Calculated properties

| Compound | Space group | Method | Result |
|---|---|---|---|
| Zn3SeS2 | P3m1 | DD-RSH-CAM with spin-orbit coupling | theoretical lowest direct band-to-band transition energy minus band gap in DD-RSH-CAM 0.00 eV |
| Ho2NiIn | P4/mmm | r²SCAN | ρ 9.42 g/cm3; energy above the lowest-energy combination of other phases 44 meV atom⁻¹; electronic DOS g(E_F) 0.50 per eV per atom |
| Fe21Al2B6 | Fm-3m | r²SCAN | V/N 10 Å^3/atom |
| Cs2SnF6 (cesium hexafluorostannate) | P-3m1 | r²SCAN | E_f -3.0 eV per atom |